| Compound | Symmetry | Case | Functional | Remark | Electronic permittivity |
|---|---|---|---|---|---|
| orthorhombic YFO | No. 62 | on the r2SCAN structure | HSE06 hybrid DFT | on the structure from r²SCAN | 4.96 |
| scheelite-type barium molybdate(VI) | - | - | BLYP | - | 3.37 |